DFT results

formula, space group, system, method, result
Y-Ni-Ir compound Y2NiIr2, No. 71, 193Ir Mössbauer resonance, DFT (r2SCAN), ΔEQ(Ir) -5.79 mm/s; principal EFG component Vzz at the Ir site -33.2 ×10²¹ V/m²; η of the EFG at Ir 0.92
Nb-Mo-Ir compound Nb3Mo2Ir, No. 65, 193Ir Mössbauer resonance, DFT (r2SCAN), ΔEQ(Ir) 3.71 mm/s; principal EFG component Vzz at the Ir site 24.0 ×10²¹ V/m²; η of the EFG at Ir 0.13
Hf-Ru-Au compound Hf2RuAu, No. 123, 197Au Mössbauer resonance, DFT (r2SCAN), ΔEQ(Au) 0.03 mm/s; principal EFG component Vzz at the Au site 0.26 ×10²¹ V/m²; η of the EFG at Au 0.00
Ta-Rh-Ir-Al compound TaRhIrAl, No. 119, 193Ir Mössbauer resonance, DFT (r2SCAN), ΔEQ(Ir) -1.29 mm/s; principal EFG component Vzz at the Ir site -8.39 ×10²¹ V/m²; η of the EFG at Ir 0.00
potassium yttrium gold telluride (KY2AuTe4), No. 63, 197Au Mössbauer resonance, r2SCAN+rVV10, ΔEQ(Au) 1.11 mm/s; principal EFG component Vzz at the Au site 9.12 ×10²¹ V/m²; η of the EFG at Au 0.97
nickel gold aluminum oxide (NiAu2AlO6), No. 15, 197Au Mössbauer resonance, DFT (r2SCAN), ΔEQ(Au) 1.43 mm/s; principal EFG component Vzz at the Au site 12.4 ×10²¹ V/m²; η of the EFG at Au 0.74
Zr-Ir-Au-Al compound Zr3Ir2AuAl3, No. 189, 197Au Mössbauer resonance, DFT (r2SCAN), ΔEQ(Au) 2.62 mm/s; principal EFG component Vzz at the Au site 24.7 ×10²¹ V/m²; η of the EFG at Au 0.00
Sr-Au-Zn-Al compound Sr2AuZn4Al3, No. 115, 197Au Mössbauer resonance, DFT (r2SCAN), ΔEQ(Au) 1.41 mm/s; principal EFG component Vzz at the Au site 13.3 ×10²¹ V/m²; η of the EFG at Au 0.00
Sr-Au-Sn compound SrAuSn2, No. 11, 197Au Mössbauer resonance, DFT (r2SCAN), ΔEQ(Au) -1.04 mm/s; principal EFG component Vzz at the Au site -9.77 ×10²¹ V/m²; η of the EFG at Au 0.03
La2PtAuGe4, Amm2, 197Au Mössbauer spectrum, DFT (r2SCAN), ΔEQ(Au) -0.76 mm/s; principal EFG component Vzz at the Au site -6.98 ×10²¹ V/m²; η of the EFG at Au 0.38
barium tin arsenide (BaSnAs2), No. 140, 119Sn Mössbauer resonance, r2SCAN+rVV10, ΔEQ(Sn) 0.13 mm/s; principal EFG component Vzz at the Sn site -1.56 ×10²¹ V/m²
Ba-Ca-Au compound BaCa2Au2, No. 139, 197Au Mössbauer resonance, DFT (r2SCAN), ΔEQ(Au) -2.11 mm/s; principal EFG component Vzz at the Au site -19.9 ×10²¹ V/m²; η of the EFG at Au 0.00
Y-Ti-Co-Ir compound YTi2CoIr, No. 107, 193Ir Mössbauer resonance, DFT (r2SCAN), ΔEQ(Ir) -1.49 mm/s; principal EFG component Vzz at the Ir site -9.66 ×10²¹ V/m²; η of the EFG at Ir 0.00
La-Ir-Ag-Au compound La2IrAgAu, No. 129, 193Ir Mössbauer resonance, DFT (r2SCAN), ΔEQ(Ir) 2.66 mm/s; principal EFG component Vzz at the Ir site 17.3 ×10²¹ V/m²; η of the EFG at Ir 0.00
lanthanum cobalt gold carbide (La2CoAuC), No. 123, 197Au Mössbauer resonance, DFT (r2SCAN), ΔEQ(Au) -0.12 mm/s; principal EFG component Vzz at the Au site -1.11 ×10²¹ V/m²; η of the EFG at Au 0.00
AuGe4Te5, No. 139, 197Au Mössbauer resonance, r2SCAN+rVV10, ΔEQ(Au) -0.08 mm/s
PrAuSn, P63/mmc, 197Au Mössbauer spectrum, DFT (r2SCAN), ΔEQ(Au) 3.41 mm/s; principal EFG component Vzz at the Au site 32.2 ×10²¹ V/m²; η of the EFG at Au 0.00
Ru-Au-Al compound RuAuAl2, No. 65, 197Au Mössbauer resonance, DFT (r2SCAN), ΔEQ(Au) -2.62 mm/s; principal EFG component Vzz at the Au site -21.9 ×10²¹ V/m²; η of the EFG at Au 0.90
Sr-Ir-Pt-Ga compound SrIrPtGa2, No. 129, 193Ir Mössbauer resonance, DFT (r2SCAN), ΔEQ(Ir) 3.90 mm/s; principal EFG component Vzz at the Ir site 25.3 ×10²¹ V/m²; η of the EFG at Ir 0.00
Hf-Rh-Au compound Hf2Rh5Au, No. 55, 197Au Mössbauer resonance, DFT (r2SCAN), ΔEQ(Au) -0.84 mm/s; principal EFG component Vzz at the Au site -7.94 ×10²¹ V/m²; η of the EFG at Au 0.03
nickel iridium silicide (Ni2IrSi), No. 123, 193Ir Mössbauer resonance, DFT (r2SCAN), ΔEQ(Ir) -3.49 mm/s; principal EFG component Vzz at the Ir site -22.6 ×10²¹ V/m²; η of the EFG at Ir 0.00
zinc gold iodide (ZnAu2I4), No. 121, 197Au Mössbauer resonance, r2SCAN+rVV10, ΔEQ(Au) -0.13 mm/s; principal EFG component Vzz at the Au site -1.23 ×10²¹ V/m²; η of the EFG at Au 0.00
La-Au-Ga compound La8AuGa2, No. 12, 197Au Mössbauer resonance, DFT (r2SCAN), ΔEQ(Au) 0.74 mm/s; principal EFG component Vzz at the Au site 6.15 ×10²¹ V/m²; η of the EFG at Au 0.93
magnesium iridium silicide (Mg3Ir2Si), No. 227, 193Ir Mössbauer resonance, DFT (r2SCAN), ΔEQ(Ir) -2.67 mm/s; principal EFG component Vzz at the Ir site -17.3 ×10²¹ V/m²; η of the EFG at Ir 0.00
La-Ir-Sn compound La5IrSn2, No. 55, 193Ir Mössbauer resonance, DFT (r2SCAN), ΔEQ(Ir) 7.65 mm/s; principal EFG component Vzz at the Ir site 49.6 ×10²¹ V/m²; η of the EFG at Ir 0.08
Fe-Co-Ir compound FeCo3Ir, No. 12, 193Ir Mössbauer resonance, DFT (r2SCAN), ΔEQ(Ir) 0.20 mm/s; principal EFG component Vzz at the Ir site 1.10 ×10²¹ V/m²; η of the EFG at Ir 0.98
barium rhodium iridium germanide (Ba2Rh3IrGe4), No. 115, 193Ir Mössbauer resonance, DFT (r2SCAN), ΔEQ(Ir) 1.59 mm/s; principal EFG component Vzz at the Ir site 10.3 ×10²¹ V/m²; η of the EFG at Ir 0.00
Pd-Ag-Au compound Pd3Ag4Au2, No. 12, 197Au Mössbauer resonance, DFT (r2SCAN), ΔEQ(Au) -0.49 mm/s; principal EFG component Vzz at the Au site -4.40 ×10²¹ V/m²; η of the EFG at Au 0.61
Cu-Au-Sn compound Cu4Au4Sn, No. 87, 197Au Mössbauer resonance, DFT (r2SCAN), ΔEQ(Au) -0.71 mm/s; principal EFG component Vzz at the Au site -5.88 ×10²¹ V/m²; η of the EFG at Au 0.96
Pt-Ag-Au compound Pt2AgAu, No. 99, 197Au Mössbauer resonance, DFT (r2SCAN), ΔEQ(Au) 0.28 mm/s; principal EFG component Vzz at the Au site 2.68 ×10²¹ V/m²; η of the EFG at Au 0.00
Mg6Rh2Au, P-3m1, 197Au Mössbauer spectrum, DFT (r2SCAN), ΔEQ(Au) 0.23 mm/s; principal EFG component Vzz at the Au site 2.18 ×10²¹ V/m²; η of the EFG at Au 0.00
ScRh6Ir, P4/mmm, 193Ir Mössbauer spectrum, DFT (r2SCAN), ΔEQ(Ir) 1.20 mm/s; principal EFG component Vzz at the Ir site 7.75 ×10²¹ V/m²; η of the EFG at Ir 0.00